{"compound": "the first transition state in the aqueous cleavage of the Ge-Ge bond of GeH(GeH3)(OH)-GeH3 (a cluster model of germanium) by OH⁻", "system": "3 further explicit waters, etchant at 1 mol/L, associative path; at this point: Ge-O forms and H transfer", "method": "ωB97M-V/SMD//B3LYP-D4", "Ge-Ge WBO (bond to leaving group)": 0.96, "q_IAO(central Ge) [e]": 0.56, "q_IAO(leaving Ge) [e]": 0.24, "bond order (Wiberg) of the nascent Ge–O bond": 0.19}
{"compound": "an isolated pair of neutral P and S atoms", "system": "lowest electronic state found, positive if the S end is positive", "method": "scalar-relativistic r2SCAN", "dipole moment μ at an interatomic distance of 0.9 Å [D]": 1.37, "dipole moment μ at an interatomic distance of 1 Å [D]": 1.24, "dipole moment μ at an interatomic distance of 1.1 Å [D]": 1.14, "dipole moment μ at an interatomic distance of 1.2 Å [D]": 1.02, "dipole moment μ at an interatomic distance of 1.3 Å [D]": 0.87, "dipole moment μ at an interatomic distance of 1.4 Å [D]": 0.68}
{"compound": "Si(nPr)(OMe)3 adsorbed on Si(100)-(2×1), with one Cl on each dimer atom", "system": "coverage 0.42 per nm², intact", "method": "RPBE-D3//r2SCAN+rVV10", "remark": "not checked against measurements", "adsorption energy (negative if bound) [eV]": -0.45}
{"compound": "gas-phase dissociative ionization e⁻ + SnH(vinyl) → SnH + C2H3⁺ + 2 e⁻", "method": "ωB97M-V//ωB97X-D3(BJ)", "remark": "not checked against measurements", "thermochemical onset at 0 K [eV]": 11.17}
{"compound": "amorphous indium gallium oxide (In:Ga = 1:2 in atomic ratio) with interstitial hydrogen", "system": "averaged over sites", "method": "HSE06", "remark": "a learned potential made the glass; not checked against measurements; the RPA puts such levels lower in energy", "charge transition level ε(+1/-1) below the CBM with the -1 state restricted to the hydride [eV]": -0.74}
{"compound": "a-InGaZnO4 model prepared by cooling at 3 K/ps", "system": "Ga atom (bonded to 4 O; 3.85 Å from the defect) at an O vacancy (charge 0; the missing O was bonded to 2 In and 1 Zn; nearest metals Zn at 1.6 Å, In at 1.9 Å, In at 1.9 Å, Ga at 3.3 Å and Zn at 3.6 Å)", "method": "HSE06 on r2SCAN geometries", "remark": "such values missed their lab check; a learned potential made the glass", "⁷¹Ga quadrupolar coupling constant C_Q [MHz]": -28.1}
{"compound": "Ag", "space_group": "Fm-3m", "system": "Cl on Ag's site", "method": "r2SCAN", "point-defect relaxation volume from a 216-site supercell calculation [Å³]": 7.3, "d_min(defect–Ag) [Å]": 2.96, "Bader charge of the Cl defect atom [e]": -0.58}
{"compound": "4H-SiC(0001), with one H on each top Si atom, after adsorbing 24.4 O per nm²", "system": "0.98 nm² surface cell", "method": "RPBE//r2SCAN+rVV10", "remark": "a rebuilt layer, which a real surface needn't reach; on the hexagonally stacked one of this polytype's two terraces; r2SCAN+rVV10 missed its lab check on level shifts", "modification-induced vacuum level shift, measured against the potential deep inside the slab [eV]": -0.45}
{"compound": "In-Ga-Zn oxide (amorphous, 2:1:1 metal atomic ratio)", "system": "O atom (bonded to 3 In and 1 Zn; to 2 In and 1 Zn without the defect; 2.78 Å from the defect) at interstitial H (charge -1; as H on metal; nearest metals Zn at 1.7 Å, In at 1.9 Å, In at 2.6 Å, Zn at 2.7 Å and In at 3.0 Å)", "method": "r2SCAN", "remark": "not checked against measurements; a learned potential made the glass; usually not the lowest form at this charge; without the cell's charged background, about 0.2 eV higher per unit of positive charge; with the core hole its sign may differ", "O 1s binding energy shift without final-state effects, relative to the O average in the defect-free film [eV]": -0.29, "defect-induced initial-state shift in the O 1s binding energy of the same atom [eV]": 0.07}
{"compound": "amorphous HfO2 film surface carrying 6.7 fluorine atoms per nm²", "system": "reaction Hf(C2H5)2* + F* + Zn(C2H5)2(g) → Hf(C2H5)3* + ZnF(C2H5)(g) at a top Hf atom (originally bonded to 5 F and 1 O), 1.19 nm² surface cell", "method": "RPBE//r2SCAN+rVV10", "remark": "not checked against measurements; a state may be metastable; one patch of a glass that a learned potential made; the surface is metastable, as it has a lower form", "reaction energy for uptake of the ligand [eV]": 1.92}
{"compound": "cubic Co (cobalt metal)", "space_group": "No. 225", "system": "isolated [100] wire in vacuum, 0.48 nm in diameter,, 6-atom repeat unit", "method": "RPBE on rescaled PBEsol geometries", "remark": "not checked against measurements", "energy ΔE above the bulk crystalline phase (T = 0 K) [eV atom⁻¹]": 1.347, "excess energy normalized by the nominal surface area at 0 K [J/m^2]": 2.37}
{"compound": "isolated neutral Fe–Os diatomic system", "system": "head-on impact, CM-frame energies, lowest electronic state obtained", "method": "scalar-relativistic PBE0", "remark": "not checked against measurements", "internuclear separation at closest approach for E = 300 eV [Å]": 0.848, "internuclear separation at closest approach for E = 1000 eV [Å]": 0.643, "internuclear separation at closest approach for E = 3000 eV [Å]": 0.4668}